Computed values

1. TiMo3Se3Te5 (space group No. 1), neutral Ti-on-Mo antisite (Ti_{Mo}) (next to 1 Se and 5 Te), cell size N_atoms = 24: hybrid DFT (HSE06) density of states within about 0.4 eV of the Fermi energy 0.392 states/eV per atom
2. Y2Pd6Sb3 (space group P-62m): DFT (r2SCAN) density of states within about 0.4 eV of the Fermi energy 0.410 states/eV per atom
3. YAl6 (space group No. 125), neutral Y self-interstitial (Y_{i}), cell size N_atoms = 28: hybrid DFT (HSE06) density of states within about 0.4 eV of the Fermi energy 0.319 states/eV per atom
4. BaAgIn6 (space group No. 123), neutral missing Ba atom (V_{Ba}), cell size N_atoms = 32: TASK density of states within about 0.4 eV of the Fermi energy 0.307 states/eV per atom
5. WAl4 (space group No. 8), Na dopant on a W site (Na_{W}) (11-fold site), 1 of 6 replaced: DFT (r2SCAN) density of states within about 0.4 eV of the Fermi energy 0.236 states/eV per atom
6. Y3CuAl3 (space group P-1), Ge substituting for Al (next to 2 Al), 1 in 12: hybrid DFT (HSE06) density of states within about 0.4 eV of the Fermi energy 0.562 states/eV per atom
7. ScTe (space group P63/mmc), N substituting for Te (site 2 of 2), 1 in 16: rev-vdW-DF2 density of states within about 0.4 eV of the Fermi energy 0.689 states/eV per atom
8. ordered Hf0.125Zr1.875S (space group No. 156): DFT-PBEsol density of states within about 0.4 eV of the Fermi energy 0.590 states/eV per atom
9. Hf2Al2Si2C5 (space group No. 160), neutral Al-on-Hf antisite (Al_{Hf}) (6-fold site), cell size N_atoms = 44: DFT (r2SCAN) density of states within about 0.4 eV of the Fermi energy 0.120 states/eV per atom
10. Nb2WMo4 (space group No. 42), Ta dopant on a Nb site (Ta_{Nb}) (next to 2 Mo, 4 Nb and 2 W), 12.5% Ta doping: AM05 density of states within about 0.4 eV of the Fermi energy 0.592 states/eV per atom
11. rock-salt HfN (space group No. 225): DFT (r2SCAN) density of states within about 0.4 eV of the Fermi energy 0.277 states/eV per atom
12. ZrTiCu (space group Cm): DFT (r2SCAN) density of states within about 0.4 eV of the Fermi energy 0.711 states/eV per atom